Formula & Space group & Functional & Enthalpy of formation [eV atom⁻¹] \\
\hline
rhombohedral HfInN2 & R-3m & r²SCAN & -0.7 \\